First-principles data

InSb [No. 119], Pb_In, 6.25% Pb-doped, under +1.5% (001) epitaxial strain by DFT-PBEsol => calculated highest occupied to lowest unoccupied eigenvalue gap 0.000 eV